Simulation summary

fluorinated m-HfO<sub>2</sub>(-111) at a coverage of 18.3 F atoms nm⁻², surface Hf atom (bonded to 4 O and 4 F; 2.7 Å below the adsorbate-free surface's top heavy atom; one of 3 alike) beside intact adsorbed aniline, 0.76 nm⁻² coverage
functional: PBEsol ΔSCF on r²SCAN+rVV10 geometries
remark: its lab check passed, but had no case like this; the surface is metastable, as it has a lower form; its calibration, in a metal, may not carry over; a bond of the surface opens; less sure for a transition metal in a compound
Hf 4f7/2 BE (vs. E<sub>vac</sub> of the adsorbate-free surface, one-point calibration to experiment): 24.11 eV